AgZnGaAl2 [I4mm]
functional: DFT (PBEsol)
ρ0 × λ (∥ c): 33.13 10⁻¹⁶ Ω m²

Hg7MgSSe7 [P3m1]
functional: r2SCAN meta-GGA
remark: without LO-TO splitting
highest Γ-point phonon frequency: 289 cm-1

rhombohedral cadmium metastannate, (10-10)-plane biaxial strain: +2.4%, cell clamped out of plane
functional: r2SCAN meta-GGA
remark: without LO-TO splitting
highest Γ-point phonon frequency: 588 cm-1

HfZr2 [P6/mmm]
functional: HSE06 hybrid DFT
density of states within about 0.2 eV of the Fermi energy: 0.526 states/eV per atom
mean magnitude of the group velocity on the Fermi surface: 3.686 10⁵ m/s